Compound; Space group; Case; Method; Theoretical band gap [eV]
ZrNi₂Si₂ (zirconium nickel silicide); I4/mmm, no. 139; biaxially strained by +2% in the (100) plane; hybrid DFT (HSE06); 0.00